First-principles data

bare Cu(111) versus methylated amorphous SiO2 (a model of SiOCH), with 2.8 Si-CH3 and 1.4 OH per nm², initial uptake of isopropoxodimethylaluminium with no inhibitor, precursor at 10 Pa by transition-state theory on rev-vdW-DF2//r2SCAN+rVV10 (no better than guessing on published processes) (remark: this method missed its lab check on sticking probabilities; first steps on ideal surfaces, not a film's selectivity; one patch of a glass that a learned potential made; the limits are for a further step that takes 1 s or no time; the slab may have a lower form; this approach missed its lab check on selectivity; uptake on Cu(111) may be too high; uptake on SiOCH may be too high) -> lower bound on log10 of the ratio of uptake rates, Cu(111) to SiOCH, at 250 °C -1.3, lower bound on log10 of the ratio of uptake rates, Cu(111) to SiOCH, at 350 °C -1.9, log10(uptake rate on Cu(111) / uptake rate on SiOCH) at 250 °C, upper limit -0.1, log10(uptake rate on Cu(111) / uptake rate on SiOCH) at 350 °C, upper limit -0.4